DFT results

ordered Hf$_{0.5}$Ti$_{0.5}$MoO$_5$ (P$\bar{1}$) was studied in r²SCAN, where its unit-cell edge length a equals 5.604 Å, its lattice parameter b equals 5.766 Å, its lattice parameter c equals 7.533 Å, its ρ equals 4.497 g/cm^3, its mean NN distance equals 1.794 Å and its shortest Hf nearest-neighbour distance equals 2.002 Å.
Cr$_2$FeGaN (P4/mmm) was studied in MACE-MPA-0 (machine-learned potential), where its mean atomic volume equals 11 Å^3/atom.